compound & functional & Nb–C interatomic distance for the bond that reacts in the first reactant [Å] & Mayer bond order of the reacting Nb-C bond in the first reactant & q(Nb) (Hirshfeld, reactant 1) [e] \\
\hline
bimolecular gas-phase insertion step SiCl2 + Nb(CH3)3Cl2 → Nb(SiCl2CH3)(CH3)2Cl2 & ωB97X-D3(BJ) & 2.13 & 1.13 & 0.79 \\